Crystal & System & Functional & Remark & Result \\
\hline
Mo((CH3)3CN)2(N(CH3)2) adsorbed on Mo(111) & - & RPBE//rev-vdW-DF2 & the same calculation in rev-vdW-DF2 missed its lab check & formation energy referenced to solid Mo and gas-phase CH$_4$, NH$_3$ and H$_2$ 8.29 eV \\
Al(CH3)3Cl adsorbed on Ru(0001) & - & optB88-vdW//rev-vdW-DF2 & the same calculation in rev-vdW-DF2 missed its lab check; a bond is so stretched that an adsorbate may be little more than its pieces; some starts fell apart, so it may be short-lived & formation energy referenced to solid Al and gas-phase CH$_4$, HCl and H$_2$ -1.90 eV \\
O$_2$ as a molecular interstitial in an amorphous InGaZnO$_4$ model obtained by cooling at 3 K ps⁻¹ & void-edge site that at charge 0 holds triplet O$_2$ bound end-on to Zn, O–Zn = 2.43 Å, distal O not bonded to a metal, Fermi energy at the conduction band bottom, O$_2$ gas as reference & HISS & a learned potential made the glass; not checked against measurements, and a related check on crystals missed; without dispersion; one site in one model; includes a lasting rearrangement of the glass & energy required to form the defect in charge state 0 0.93 eV \\